Formula & Case & Theory & Remark & Average defect scattering rate of 0.5 THz phonons from the force-constant difference alone [ns⁻¹] & Average defect scattering rate of 1 THz phonons from the force-constant difference alone [ns⁻¹] & Average defect scattering rate of 1.5 THz phonons from the force-constant difference alone [ns⁻¹] & Average defect scattering rate of 2 THz phonons from the force-constant difference alone [ns⁻¹] & Average defect scattering rate of 3 THz phonons from the force-constant difference alone [ns⁻¹] & Average defect scattering rate of 4 THz phonons from the force-constant difference alone [ns⁻¹] \\
\hline
zinc blende GeSi & Au dopant on a Si site, ordered model, q = +1, n$_{def}$ = 1×10²⁰ cm⁻³, without phonon-carrier scattering & r2SCAN + T-matrix and Boltzmann transport & this method missed its lab check on dopants that give free carriers; rough, as its electronic state depends on the k-points; the real, disordered material conducts heat much less well; sensitive to a small gap between the defect's levels & 2.0 & 280 & 170 & 61 & 110 & 98 \\